Calculated properties

1. gaseous Zn(NCO), name: (isocyanato)zinc: binary-encounter-Bethe (BEB) theory on G0W0 levels//ωB97X-D3(BJ) (remark: not checked against measurements) electron energy at the peak of the ionization cross section 93 eV
2. interstitial O in amorphous In-Ga-Zn oxide (In:Ga:Zn = 3:1:1), at a site where it rests at charge 0 as a peroxide ion, with O bonded to Zn at 1.97 Å, Ga at 2.04 Å, and O bonded to In at 2.09 Å, In at 2.19 Å: r²SCAN (remark: a learned potential made the glass; not checked against measurements, and a related check on crystals missed; a single hole may be bound too weakly; one site in one model; includes a lasting rearrangement of the glass) transition level below conduction band (0/-1) -0.07 eV, transition level above valence band (0/-1) 1.21 eV, transition level above valence band (-1/-2) 0.26 eV
3. bare (010)-oriented β-Ga2O3 surface, surface Ga atom (bonded to 3 O, and to Cl of the adsorbate; 0.1 Å above the adsorbate-free surface's top heavy atom; one of 2 alike) beside the adsorbed product of the step TiCl4 → TiCl3* + Cl*, adsorbed at an areal density of 0.73/nm²: r2SCAN on r2SCAN+rVV10 geometries (remark: the surface is metastable, as it has a lower form; the product may have lower forms) Bader charge of Ga (ground state) 1.80 e, Bader charge of Ga (with the core hole, counting its charge) 2.16 e, range of the initial-state Ga 2p3/2 shifts over the like atoms (highest less lowest) 0.15 eV
4. rutile TiO2 (P42/mnm), Pd on Ti's site, net spin 0 μB at charge 0 and 1 μB at charge -1: HSE06 (remark: depends on the cell's size; from an extrapolated curve; such barriers missed their lab check, and real ones can be far lower) classical capture barrier from the configuration-coordinate curves (electron capture at charge 0) 0.11 eV
5. WSi2 (tungsten silicide) (I4/mmm), vacancy-mediated migration of K, substituting for Si, as a complex with a vacant Si site: optB86b-vdW on r2SCAN geometries (remark: not checked against measurements; may not be converged with the cell's size) solute-vacancy binding energy (positive if they attract) 1.08 eV
6. α-quartz SiO2 (P3221), Sn on Si's site next to interstitial O, in its lowest form at each charge: DD-r2SCAN (remark: the supercell may bias an open shell's anisotropy; not checked against measurements) slope of the formation energy with tensile biaxial strain in the (001) plane (charge +2, Fermi level at the valence band top) -60 meV/%, slope of the formation energy with tensile strain under uniaxial stress along [100] (charge +2, Fermi level at the valence band top, minimum over orientations) -69 meV/%, slope of the formation energy with tensile strain under uniaxial stress along [100] (charge +2, Fermi level at the valence band top, maximum over orientations) 32 meV/%
7. CH3CHCH2N(CH3)CH3* dissociation to CH3N(CH3)CH2CHCH2* and H* on NiSi(010) with mixed Ni/Si termination (indexed with b < a < c): harmonic transition-state theory on RPBE//rev-vdW-DF2 log10 of the forward rate constant in s⁻¹ (200 °C) -2.8, log10 of the forward rate constant in s⁻¹ (300 °C) -0.1, log10 of the forward rate constant in s⁻¹ (400 °C) 1.9, log10 of the backward rate constant in s⁻¹ (300 °C, per site at unit coverages) -2.0
8. a free-standing (10-10) film of 6 cation layers cut from wurtzite (P63mc) AlN, 3×2 cell, bare, doped with 1 In for Al per 92 Å² cell, dopants in the outermost cation layer: PBEsol on r2SCAN+rVV10 geometries (remark: the same calculation in r2SCAN+rVV10 missed its lab check) segregation energy from the film's middle (negative if favorable) -0.693 eV per In
9. HCOOH* → CHOH* + O* on Ru(0001) with 3.1 Me-amd per nm², 1.59 nm² cell, Me-amd: N,N'-dimethylacetamidinate: rev-vdW-DF2 (remark: not checked against measurements; an adsorbed state may be short-lived) reaction energy (each species adsorbed separately) -0.65 eV
10. substitutional Re on the Ta site in amorphous Ni50Ta50, mean of the per-site values: r²SCAN (remark: not checked against measurements; a learned potential made the glass; only 2 sites gave a value) substitution energy (against bulk Re and bulk Ta) -0.24 eV
11. diamond cubic Si (Fd-3m), Pt on Si's site next to interstitial Na, charge 0, spin 1/2, about C1 symmetry, nucleus: Pt with 4 Si at 2.32 to 2.38 Å and 1 Na at 2.67 Å, part of the defect and with the most spin: HSE06 (remark: the ground state is unsure) net spin on the atom (in its Voronoi cell) 0.211 electrons, net s spin on the atom (in its PAW sphere) -0.001 electrons, net p spin on the atom (in its PAW sphere) 0.027 electrons, net d spin on the atom (in its PAW sphere) 0.058 electrons
12. amorphous indium zinc oxide with an atomic In:Zn ratio of 1:1, O atom (bonded to 2 In and 2 Zn at 1.97 to 2.24 Å), quenched sample no. 7, free of defects: LAK on r2SCAN geometries (remark: such values missed their lab check; a learned potential made the glass) quadrupole coupling C_Q of ¹⁷O -1.96 MHz
13. the reaction SiH3CH3* → CH3* + SiH3* on Si-terminated TaSi2(10-12) precovered with 6.5 I per nm², 1.53 nm² cell: rev-vdW-DF2 (remark: this method missed its lab check on clean surfaces' barriers; the surface itself rearranges; the layer rearranges into a higher form than its reference, and a lower one may exist; an adsorbed state may be short-lived; the barrier may be far too high, as the path may not begin at the reactant's lowest pose; the search may have missed a lower arrangement of the layer; only an estimate, as no saddle converged) reverse activation barrier from the separately adsorbed products 0.49 eV
14. NbC (columbium carbide) (Fm-3m), under [111] uniaxial tensile stress: r²SCAN (remark: past the first instability in r2SCAN) transverse strain (perpendicular to the load and to [1-10], at 12.5% tensile strain) -2.5 %, transverse strain (perpendicular to the load and to [1-10], at 15% tensile strain) -2.9 %, transverse strain (perpendicular to the load and to [1-10], at 17.5% tensile strain) -3.3 %, transverse strain (perpendicular to the load and to [1-10], at 20% tensile strain) -3.7 %, transverse strain (perpendicular to the load and to [1-10], at 22.5% tensile strain) -4.2 %, transverse strain (perpendicular to the load and to [1-10], at 25% tensile strain) -4.7 %
15. MoO2Cl2* → MoO2Cl* + Cl* on Mo(321) already carrying 12.6 × 10¹⁴ NH/cm², surface cell area 1.11 nm²: harmonic transition-state theory on r2SCAN+rVV10//rev-vdW-DF2 (remark: the same calculation in rev-vdW-DF2 missed its lab check on clean surfaces' barriers; the saddle has no imaginary mode on a rigid slab; may be too fast, as any rise to the separated fragments isn't counted) log10 of the reaction probability per collision from the gas (300 °C, if the layer doesn't block it) 0.0
16. BiSbTe3 (P2/m), P replacing Sb (P(Sb)), ordered alloy: r2SCAN+rVV10 distance from the P atom to its nearest neighbour, Te (charge 0) 2.64 Å, displacement of the P atom from the lattice site (charge 0) 0.08 Å
17. SiH3N(CH3)2 on (010)-oriented ScSi with a mixed Sc/Si terminating layer (crystal axes chosen so that c < a < b): detailed balance with unit sticking on rev-vdW-DF2 (remark: this method missed its lab check on binding energies; some starts fell apart, so it may be short-lived) log10 of the desorption rate constant in s⁻¹ (200 °C) 0.7, log10 of the desorption rate constant in s⁻¹ (300 °C) 3.8, log10 of the desorption rate constant in s⁻¹ (400 °C) 6.0
18. Co (cobalt metal) (Fm-3m), vacancy-trapped phosphorus, FM state, P 12-fold coordinated to Co: PBEsol on rescaled RPBE geometries (remark: not checked against measurements) binding energy of interstitial P to the vacancy (positive if they attract, without zero-point energy) 4.47 eV, binding energy of interstitial P to the vacancy (positive if they attract, with zero-point energy from RPBE) 4.51 eV
19. hafnon (hafnium(IV) silicate), Ti replacing Hf (Ti(Hf)), charge +1, spin 1/2, about C1 symmetry, nucleus: O with 1 Si at 1.61 Å and 2 Hf at 2.11 to 2.26 Å, 2.62 Å from the atom with the most spin: DD-PBE0 on HSE06 geometries isotropic ¹⁷O hyperfine coupling a -1.63 MHz, axial ¹⁷O hyperfine coupling b (A∥ = a + 2b) -5.56 MHz, quadrupole coupling eQVzz/h of ¹⁷O -2.60 MHz, net spin on the atom (in its Voronoi cell) 0.029 electrons
20. Mg3CdTe4 (P-43m), B on Mg's site, an ordered alloy: r2SCAN+rVV10 unpaired electrons (charge +1) 0.0, unpaired electrons (charge 0) 1, unpaired electrons (charge -1) 0.0
21. short-circuited VN(111)/ZnO(0001)/VN(111) capacitor with a wurtzite film and V-terminated electrodes, 8 cation layers thick, rock-salt VN strained to match the film, single domain: r2SCAN+rVV10 (remark: not checked against measurements; an electrode reconstructed; an interface reacted; carriers spilled into the film in r2SCAN+rVV10, so barriers and fields reflect a pinned band edge, not the interface) out-of-plane electric field in the film (negative if it opposes the polarization) 7.1 MV/cm
22. clean Al(111), ordered monolayer of the phosphonic acid C11H26NO3P (R-PO(OH)2 → RPO3H* + ½ H2, R = 11-aminoundecyl), grafting density 4.84 molecules/nm², 1 per simulation cell: r2SCAN+rVV10 on rev-vdW-DF2 geometries (remark: this kind of calculation missed its lab check; such changes were mostly too negative; a thicker slab binds a little more weakly) change in work function on coating -2.34 eV
23. wurtzite zinc monoxide, complex formed by an O vacancy defect and Ag replacing Zn (Vac(O)–Ag(Zn)), global-minimum configuration found for each charge state: HSE06 (remark: not checked against measurements) transition level above the valence band top at a hydrostatic volume change of -1.5% (+1/-1) 1.580 eV, transition level above the valence band top at a hydrostatic volume change of +1.5% (+1/-1) 1.801 eV, transition level above the valence band top at -2% biaxial strain in the (001) plane (+1/-1) 1.526 eV, transition level above the valence band top at +2% biaxial strain in the (001) plane (+1/-1) 1.895 eV, transition level above the valence band top at -1% strain under uniaxial stress along [100] in the most favourable orientation (+1/-1) 1.651 eV, transition level above the valence band top at +1% strain under uniaxial stress along [100] in the most favourable orientation (+1/-1) 1.707 eV
24. amorphous In-Zn oxide (In:Zn = 5:1), O atom (bonded to 3 In and 1 Zn; 3.07 Å from the defect) at an O vacancy holding two H (charge 0; as two H on metals; the missing O was bonded to 3 In; nearest metals In at 1.8 Å, In at 2.3 Å, In at 2.4 Å, In at 3.1 Å and In at 3.3 Å): LAK on r2SCAN geometries (remark: such values missed their lab check; a learned potential made the glass) quadrupole coupling C_Q of ¹⁷O 1.39 MHz
25. θ-Al2O3 (C2/m), Be migration by the interstitial mechanism, path: the lowest for long-range travel along one line, charge +2: PBEsol (remark: not checked against measurements) migration barrier 0.68 eV
26. cubic yttrium sesquioxide (Ia-3), complex formed by an O vacancy defect and Ca replacing Y (Vac(O)–Ca(Y)), charge 0, spin 1/2, on the Y site with 6 O at a mean 2.28 Å, about C1 symmetry, nucleus: Y with 5 O at 2.22 to 2.30 Å, with the most spin: PBEsol on HSE06 geometries net spin on the atom (in its Voronoi cell) 0.217 electrons
27. reaction Rh(C2H4)2(acac)* → Rh(CH3C(O)CHC(CH2)O)(C2H4)2* + H* on Rh(211) precovered with 11.2 H per nm², 1.78 nm² cell, acac: acetylacetonate: rev-vdW-DF2 (remark: this method missed its lab check on clean surfaces' barriers) activation barrier from the adsorbed reactant 0.38 eV
28. bare a-HfO2 modified by 2:1 Br-for-O replacement (0.8/nm²), recoil ejection of Hf from the surface, kick along the outward normal to the Hf atom, which has 5 Hf-O and 1 Hf-Br bonds to the surface and lies 1.65 Å below the highest atom, 1.19 nm² cell at 0 K, one trajectory after a recoil of 19.2 eV, the departing fragment being the kicked atoms with any ligands that hung on them, less any that have broken away: r2SCAN molecular dynamics (remark: a learned potential made the glass) magnetic moment within the departing fragment's atomic spheres (at 13.1 fs) 0.00 μB, magnetic moment within the departing fragment's atomic spheres (at 23.93 fs) 0.00 μB, magnetic moment within the departing fragment's atomic spheres (at 38.11 fs) 0.00 μB, magnetic moment within the departing fragment's atomic spheres (at 50.96 fs) 0.00 μB, magnetic moment within the departing fragment's atomic spheres (at 67.31 fs) 0.00 μB, magnetic moment within the departing fragment's atomic spheres (at 85.09 fs) 0.00 μB
29. gas-phase ligand exchange Ti(N(CH3)2)2Cl2 + BH3 → TiH(N(CH3)2)2Cl + BH2Cl: ωB97M-V//ωB97X-D3(BJ) (remark: not checked against measurements) reaction enthalpy at 298 K 87.3 kJ/mol, Gibbs energy of reaction at 100 °C and 1 bar 81.1 kJ/mol, Gibbs energy of reaction at 200 °C and 1 bar 79.2 kJ/mol, Gibbs energy of reaction at 300 °C and 1 bar 77.3 kJ/mol, Gibbs energy of reaction at 400 °C and 1 bar 75.4 kJ/mol
30. monoclinic ZrO2 (P21/c), Mg on Zr's site next to a vacancy of O, charge -1, spin 1/2, on the O site with 3 Zr at a mean 2.09 Å, about C1 symmetry, nucleus: Zr with 6 O at 2.05 to 2.26 Å, 3.43 Å from the atom with the most spin: r2SCAN on HSE06 geometries net spin on the atom (in its Voronoi cell) 0.257 electrons
31. amorphous indium gallium oxide with an atomic In:Ga ratio of 1:5, O atom (bonded to 3 Ga; 2.82 Å from the defect) at an O vacancy holding one H (charge -1; as H on metal; the missing O was bonded to 3 Ga; nearest metals Ga at 1.9 Å, Ga at 2.1 Å, Ga at 2.2 Å, Ga at 3.2 Å and Ga at 3.3 Å): HSE06 on r2SCAN geometries (remark: such values missed their lab check; a learned potential made the glass; metals trap two of the electrons, and in HSE06 such forms are almost never as stable as charge +1) quadrupole coupling C_Q of ¹⁷O 4.98 MHz
32. Mo3Al (Pm-3n), Ar trapped at a vacancy of Al, Ar next to 12 Mo: r²SCAN (remark: rough, from a coarse k-mesh) relaxation volume 6.1 Å³